Simulation summary

GGA-PBEsol predicts that Mg2Cd2SeTe3 (No. 25) has a lowest optical phonon at the zone centre (negative if imaginary) of 33.63 cm⁻¹. EAM (force field) predicts that Cu5Ag (No. 123) has a lowest optical phonon at the zone centre (negative if imaginary) of 67.29 cm⁻¹. GGA-PBEsol gives CuCaBN (No. 129) a lowest optical phonon at the zone centre (negative if imaginary) of 133.1 cm⁻¹. GGA-PBEsol predicts that VFeF6 (No. 225) (remark: not the ground state; doubtful: the cells may be in different spin or electronic states, so their differences needn't come from the stated change) has a lowest optical phonon at the zone centre (negative if imaginary) of -693.0 cm⁻¹.